Simulation summary

GaAlIn2Se4 (space group P1, #1), +0.8% (010) biaxial strain by PBEsol → lattice constant a 6.216 Å, lattice constant b 6.277 Å, lattice constant c 6.897 Å, density 5.118 g/cm³, mean distance to the nearest neighbour 2.573 Å, shortest distance from Al to its first shell of neighbours 2.409 Å
RuMnNb4 (space group Pmmn, #59) by PBEsol → formation energy -0.1 eV per atom
HfIn2Cl6 (space group P-3m1, #164) by r2SCAN+rVV10 → formation energy -1.7 eV per atom
HfNi2Ge2 (space group I4/mmm, #139) by SevenNet-l3i5 (machine-learned potential) → shear modulus (Hill average) 26.10 GPa, Young's modulus (Hill average) 74.25 GPa, elastic constant C11 171.6 GPa, elastic constant C12 149.8 GPa, elastic constant C13 144.5 GPa, elastic constant C33 223.6 GPa